Ru(CH2CHCHCH2)(PhEt) adsorbed on Ru(0001) precovered with 7.5 H per nm², 1.59 nm² cell, PhEt: ethylbenzene / r2SCAN+rVV10//rev-vdW-DF2 (remark: the same calculation in rev-vdW-DF2 missed its lab check on clean surfaces) / adsorption energy (negative if bound) -3.62 eV / change in adsorption energy from the clean surface (positive if weaker) 0.30 eV
decomposition of HCOOH* to HCOO* + H* over Mo(110) in the presence of coadsorbed cyclopentadienyl (Cp) at 2.3 nm⁻², cell cross-section 1.75 nm^2 / r2SCAN+rVV10//rev-vdW-DF2 (remark: the same calculation in rev-vdW-DF2 missed its lab check on clean surfaces' barriers; the clean surface's cell may differ in width) / energy of the transition state less that on the clean surface, both relative to the gas -0.11 eV
a-In–Ga–Zn–O with cation ratio In:Ga:Zn = 1:3:6, In atom (neighbours O at 2.03, 2.05, 2.13, 2.42, 2.47 and 2.49 Å; nearest metal Zn at 3.19 Å), undefected host, quenched structure no. 4 / LAK ΔSCF on r2SCAN geometries (remark: not checked against measurements; a learned potential made the glass) / core-level In 3d binding-energy shift (relative to its element's mean in the defect-free film) 0.23 eV
CaMgPb in Pnma, r2SCAN structure, axes b < a < c / LAK + Boltzmann transport with a constant mean free path (remark: not checked against measurements; its Fermi surface is small, so slight doping could change this greatly) / transverse orbital magnetoresistance Δρ/ρ (averaged over three axes, with field times mean free path at 100 T nm) 3.2 % / transverse orbital magnetoresistance Δρ/ρ (averaged over three axes, with field times mean free path at 1000 T nm) 130 % / longitudinal orbital magnetoresistance Δρ/ρ (averaged over three axes, with field times mean free path at 100 T nm) 0.68 % / longitudinal orbital magnetoresistance Δρ/ρ (averaged over three axes, with field times mean free path at 1000 T nm) 13 %
the gas-phase dissociation GeH(NH2) → Ge(NH2) + H / PBE0-D3(BJ)//ωB97X-D3(BJ) (remark: not checked against measurements) / bond dissociation energy at 0 K 2.82 eV
SiH3OC(CH3)(CHC(CH3)(O))(ads) → SiH2OC(CH3)(CHC(CH3)(O))(ads) + H(ads) on NiSi2(111) (Si-terminated) / harmonic transition-state theory on r2SCAN+rVV10//rev-vdW-DF2 (remark: the same calculation in rev-vdW-DF2 missed its lab check on barriers) / log10 of the backward rate constant in s⁻¹ (300 °C, per site at unit coverages) -0.4 / log10 of the reaction probability per collision from the gas (300 °C) 0.0
wurtzite GaN in P63mc, Ga-site vacancy adjacent to a H interstitial, charge -2, atom: N with 1 H at 1.04 Å and 3 Ga at 1.94 to 1.95 Å, 1.0 Å from the defect / r2SCAN meta-GGA / Bader charge of N (ground state) -1.55 e / change in the Bader charge of N (from the perfect crystal) 0.06 e
O vacancy with added 2 H near the interface of HfO2 on Si(001), 0.3 Å into the amorphous HfO2 from interface 1, the upper (001) face of Si against HfO2 / HSE06 hybrid DFT (remark: one site in one model; one charge is only metastable; the passivant doesn't stay bonded at the defect; its depth differs with its charge; this method missed its lab check) / transition level above valence band of Si (+4/+2) -0.16 eV / transition level above valence band of Si (+3/+2) -0.37 eV / transition level above valence band of Si (+2/+1) 2.12 eV
subsurface interstitial H under the Cu(100) surface, 1.7 H atoms/nm², most stable site 2.15 to 4.3 Å deep / RPBE on rescaled rev-vdW-DF2 geometries (remark: the same calculation in rev-vdW-DF2 missed its lab check on pure metals) / absorption energy (H taken from gaseous ½ H2, negative if exothermic) 0.54 eV / energy relative to H on the surface 0.49 eV
NH3 adsorbed on hydroxylated tetragonal SrTiO3(001), SrO-terminated, with 3.3 OH bridging two Sr and 3.3 lattice OH per nm², coverage 0.83 × 10¹⁴ cm⁻², molecular state / r2SCAN+rVV10 (remark: the real surface's reconstruction is left out; the surface is metastable, as it has a lower form) / deformation energy of the surface 0.12 eV / deformation energy of the adsorbate 0.01 eV / interaction energy of the deformed adsorbate and surface -0.80 eV / nonlocal dispersion term of the adsorption energy -0.12 eV / zero-point energy change on adsorption 0.07 eV / highest harmonic wavenumber of the adsorbate 3575 cm-1
diamond cubic Si, N interstitial, q = +1, no scattering by free electrons or holes / r2SCAN + T-matrix and Boltzmann transport (remark: this method missed its lab check on dopants that give free carriers; rough, as an atom is too loosely held to be harmonic) / lattice thermal conductivity at 300 K (1e17 defects/cm³) 164 W/(m K) / lattice thermal conductivity at 300 K (1e18 defects/cm³) 159 W/(m K) / lattice thermal conductivity at 300 K (1e19 defects/cm³) 133 W/(m K) / lattice thermal conductivity at 300 K (1e20 defects/cm³) 71.2 W/(m K)
aqueous-phase dissociation according to [Cu(H2O)4]⁺ ⇄ H⁺ + [Cu(OH)(H2O)] + 2 H2O / ωB97M-V/SMD//B3LYP-D4 with no outer waters and a literature proton hydration energy (remark: this method missed its lab check; the method's mean absolute error on like measurements is 4.1 log units) / pKa at 25 °C 5.5 / standard Gibbs energy of reaction at 25 °C 31.3 kJ/mol
SiC in P63mc, O on C's site at the stacking fault (4,1) on (0001), 4H polytype, Zhdanov numbers counted towards the Si face, charge 0, relative to its cubic site in the bulk / r2SCAN (VASP) (remark: not checked against measurements; a lower structure may be missing) / site energy (0.3 Å from the fault's middle towards the anion face, in cubic stacking) -0.273 eV / site energy (2.2 Å from the fault's middle towards the cation face, in cubic stacking) -0.042 eV / site energy (2.8 Å from the fault's middle towards the anion face, in cubic stacking) -0.272 eV / site energy (4.7 Å from the fault's middle towards the cation face, in hexagonal stacking) 0.117 eV / site energy (10.4 Å from the fault's middle towards the anion face, in hexagonal stacking) 0.150 eV
tetragonal GeO2, As atom occupying a Ge lattice site, most stable geometry for each charge state / r2SCAN meta-GGA (remark: not checked against measurements) / lowest principal value of the elastic dipole (positive if it expands the crystal) (charge -1, Fermi level at the valence band top) 11.3 eV / middle principal value of the elastic dipole (positive if it expands the crystal) (charge -1, Fermi level at the valence band top) 20.3 eV / highest principal value of the elastic dipole (positive if it expands the crystal) (charge -1, Fermi level at the valence band top) 22.9 eV
α-cristobalite SiO2(101) with 4.9 single silanols per nm², etch step (*O)3Ge(OH) + HF(g) + H2O(g) → (*O)3GeF + H2O(g) + H2O(g) (HF replacing OH, with H2O as the proton's relay; Ge in place of the reacting Si atom), 1.63 nm² cell / HSE06-D3(BJ)//r2SCAN+rVV10 (remark: r2SCAN+rVV10 missed its lab check on barriers; a lower path may exist) / activation barrier (from the adsorbed state) 0.84 eV / transition-state energy (relative to the separated reactants) -0.42 eV / reverse barrier (from the adsorbed products) 0.70 eV / overall barrier (largest rise from any state to a later one, desorption included) 1.18 eV
gas-phase reaction e + SiF2ClI → SiF2Cl + I⁺ + 2e / r2SCAN-D4//ωB97X-D3(BJ) (remark: not checked against measurements) / thermochemical threshold energy at 0 K 13.58 eV
interstitial H near the Si0.5Ge0.5/Si(001) heterointerface, Si0.5Ge0.5 coherent with the Si substrate, 7.4 Å deep in Si0.5Ge0.5 (interface 1), coordination 1 Ge + 1 Si in charge state +1, 1 Si in charge state -1 / TASK (remark: one site in one model; the same calculation in HSE06 missed its lab check) / effective correlation energy U (charge 0) -0.60 eV
amorphous In-Ga-Zn oxide (In:Ga:Zn = 4:2:3), Ga atom (bonded to 4 O; 2.77 Å from the defect) at interstitial H (charge -1; as H on metal; nearest metals In at 1.8 Å, Zn at 1.8 Å, Ga at 2.8 Å, In at 2.9 Å and Zn at 3.0 Å) / HSE06 on r2SCAN geometries (remark: such values missed their lab check; a learned potential made the glass; usually not the lowest form at this charge) / quadrupole coupling C_Q of ⁷¹Ga -24.5 MHz
(Y, Ta) co-doped monoclinic ZrO2 (P21/c) with 6.25% Y and 6.25% Ta on the cation sites, in-plane cell vectors of the polar phase's (001) plane scaled by +2% biaxial strain, own orientation of lowest energy, one special quasi-random Zr28Y2Ta2O64 cell / DFT (PBEsol) (remark: not checked against measurements) / mean static permittivity (at fixed strain) 20.8 / static permittivity normal to the film (at fixed strain, with its long axis in the film's plane and its twofold axis in the film's plane) 23.8 / mean optical permittivity 5.27 / lowest principal static permittivity (at fixed strain) 17.4 / middle principal static permittivity (at fixed strain) 21.3 / highest principal static permittivity (at fixed strain) 23.8
dissociative electron capture by gaseous SO2Cl2 to give SO2Cl + Cl⁻ / ωB97M-V//ωB97X-D3(BJ) (remark: not checked against measurements) / thermochemical threshold energy at 0 K -1.02 eV
Ti(NH3)Cl3* → Ti(NH2)Cl3* + H* on N/Ti-terminated TiN(100) / r2SCAN+rVV10//rev-vdW-DF2 (remark: this method puts whole depositions too far uphill) / reaction energy (each species adsorbed separately) -0.86 eV
the gas-phase reaction MoH2Cp2 + SiH3OSiOSiH3 → MoH(SiH(OSiH3)2)Cp2, second reactant: a molecular model of a twofold Si, which is a silylene; surface modeled: silica / ωB97X-D3(BJ) / reaction entropy at 298 K and 1 bar -197.4 J/(mol K) / zero-point contribution to the reaction enthalpy 10.5 kJ/mol
zinc-blende SiGe in F-43m, interstitial F, an ordered alloy, charge 0, spin 1/2, about Cs symmetry, nucleus: Si with 4 Ge at 2.38 to 2.40 Å, 5.51 Å from the atom with the most spin / r2SCAN on HSE06 geometries (remark: this charge is never the stable one) / net spin on the atom (in its Voronoi cell) 0.026 electrons
InGaZnO4 (amorphous, low density, 5.53 g/cm³), In atom (bonded to 5 O; 3.93 Å from the defect) at an O vacancy (charge +2; the missing O was bonded to 3 Ga and 1 Zn; nearest metals Ga at 2.1 Å, Zn at 2.3 Å, Ga at 2.4 Å, Ga at 2.4 Å and Ga at 3.1 Å) / r2SCAN meta-GGA (remark: not checked against measurements; a learned potential made the glass; without the cell's charged background, about 0.2 eV higher per unit of positive charge; with the core hole its sign may differ) / initial-state In 1s binding-energy shift (relative to its element's mean in the defect-free film) -0.03 eV / initial-state In 1s binding-energy shift (relative to the same atom without the defect) 0.36 eV